Computed values

## L10 NiCo (P4/mmm, #123), (110)-oriented surface, film thickness 5.1 Å
PBEsol results
density of states within about 0.2 eV of the Fermi level: 1.583 states/eV per atom
spin polarisation near the Fermi level: -78.15 %
largest spin moment on one atom: 1.889 μB

## InFeHf₂ (P4/mmm, #123), (110)-oriented surface, film thickness 4.3 Å
PBEsol results
density of states within about 0.2 eV of the Fermi level: 0.936 states/eV per atom